DFT results

- BaPb3 (R-3m), +2% uniaxial strain along [0001]: PBE+D3(BJ) atomic volume 35 Å³ per atom
- Cd7ZnSe8 (P3m1): PBEsol atomic volume 27 Å³ per atom